Simulation summary

Crystal & Symmetry & System & Theory & Remark & Result & experiment \\
\hline
tetragonal AgZn₂BO₄ & I4̄2m & - & HSE06 with spin-orbit coupling where it matters, at 300 K & - & HSE06 density-of-states hole mass mdh 3.27 mₑ & - \\
tetragonal ScHf₂Sn & P4/mmm & - & DFT (r2SCAN) & - & density 9.97 g/cm³; E_coh 5.30 eV/atom; electronic density of states at the Fermi level N(EF) 1.209 per eV per atom & - \\
cubic HfOSe & P2₁3 & - & DFT (r2SCAN) & - & maximum directional lattice thermal conductivity at room temperature from the Boltzmann transport equation with r2SCAN 7.93 W/(m·K) & - \\
orthorhombic Ag₃Au₂Sn & Fddd & (110) surface plane & DFT (r2SCAN) & - & surface energy 0.73 J/m² & - \\
orthorhombic MoRu₂ & Cmcm & - & r2SCAN, with independent particles & - & Im(ñ) of the film at 193 nm 2.91; film RI at 193 nm 0.88; layer thickness d (OD = 3, λ = 193 nm) 38 nm & - \\
tetragonal ZnInAlSe₄ & I4̄ & (211) surface plane & r2SCAN+rVV10 & - & surface energy 0.70 J/m² & - \\
tetragonal Al₂GeTe & I4̄2d & - & AMSET without the carriers' screening of phonons (r2SCAN's bands fitted to HSE06's, with spin-orbit coupling) & - & μn at 600 K from AMSET 88 cm2/V·s; n-type PF_max at 600 K calculated with AMSET 30.6 μW/(cm K²); thermoelectric power from AMSET for 10¹⁹ electrons/cm³ at 600 K -375 uV/K; peak dimensionless figure of merit for electron carriers at 600 K with an assumed phonon thermal conductivity κph 1.02; electron drift mobility along the second-best axis at T = 600 K from AMSET 99 cm2/V·s; electron POP scattering rate at 600 K (undoped crystal) 43.3 per ps & - \\
cubic Fe₃Co₄Al & Im3̄m & - & DFT (r2SCAN) & - & magnetic moment 1.86 μB/atom & - \\
Ti2VO4 & C2/c & temperature: 300 & Boltzmann equation in r2SCAN+U & - & mean fractional phonon linewidth ⟨Γ/ω⟩ at room temperature from r²SCAN+U 1.3 %; off-diagonal share of the phonon thermal conductivity at room temperature (Hubbard-corrected r2SCAN) 4.25 % & - \\
cubic La₃PbN & Pm3̄m & - & r2SCAN+rVV10 & - & magnetic moment 0.00 μB/atom & - \\
orthorhombic Ba₄Ti₃O₁₀ & Fmm2 & - & r2SCANh & - & formation enthalpy -3.38 eV/atom & - \\
tetragonal Ga₄GeSb₂Te & I4̄2m & (211) surface plane & r2SCAN+rVV10 & - & surface energy 0.77 J/m² & - \\
orthorhombic Hf₆PtC₄ & Cmcm & - & r2SCAN+rVV10 & - & shear modulus μ 138 GPa; Young modulus 341 GPa & - \\
monoclinic arsenic(III) sulfide & P2₁/c & - & Boltzmann equation in r2SCAN+rVV10 & relaxed again to a volume 8% larger than its try's & proportion of κL due to wave-like phonon tunnelling at room temperature (Boltzmann equation, r2SCAN) 3.51 %; anisotropy factor κ_lat(max)/κ_lat(min) at room temperature from the BTE with the r2SCAN meta-GGA 6.55; minimum over directions of the lattice thermal conductivity (LTC) at room temperature using r²SCAN with a dispersion correction 0.98 W/(m·K); mean relative phonon linewidth at room temperature (dispersion-corrected r2SCAN) 1.2 %; average κL at room temperature (BTE, r2SCAN) 3.46 W/(m·K) & As2S3 (amorphous, glass): thermal conductivity 0.17 W/(m K) \\
rhombohedral silicon monotelluride & R3̄m & - & optB86b-vdW & - & density 5.03 g/cm³; energy relative to competing phases 60 meV atom⁻¹; electronic density of states at the Fermi level N(EF) 0.08 per eV per atom & - \\
hexagonal Sm₃CuGeS₇ & P6₃ & - & r2SCANh & without LO-TO splitting & highest Γ-point phonon frequency 438 cm-1 & - \\